Computed values

| compound | case | theory | result |
|---|---|---|---|
| gaseous C6F6 | name: hexafluorobenzene | ωB97X-D3(BJ) | C–F bond length 1.330 Å; carbon-carbon bond distance 1.387 Å |
| gaseous CHF2O | name: difluoromethoxy radical | ωB97X-D3(BJ) | C–F bond length 1.354 Å; R_C–H 1.109 Å; R_C–O 1.331 Å |
| gaseous CF3CH2CF3 | name: 1,1,1,3,3,3-hexafluoropropane | ωB97X-D3(BJ) | C–F bond length 1.346 Å; carbon-carbon bond distance 1.519 Å; C–H bond length 1.090 Å |